Calculated properties

anhydrous magnesium oxalate (MgC₂O₄) in #14, neutral interstitial Cu atom (Cuᵢ), 28 atoms per supercell, pure elements as reference by PBEsol → defect formation energy 3.40 eV
Ca₂VO₄ in #55 by r2SCAN+D3(BJ)-ATM → atomic volume 11.8 Å3/atom
CoAlGe(100) surface in #129, 5.8 Å thick film by PBEsol → density of states within about 0.2 eV of the Fermi energy 0.841 states/eV per atom, spin polarization near the Fermi level -15.29 %, maximum atom-resolved spin moment 0.236 μB
HfPt7 in I4/mmm, (100) surface, 3.9 Å film by r²SCAN → surface energy per unit area 2.21 J/m^2